DFT results

compound & space group & theory & ρ$_{calc}$ [g/cm³] \\
\hline
monoclinic Gd$_{2}$MnCrO$_{6}$ & P2$_{1}$/c & r2SCAN+U & 7.54 \\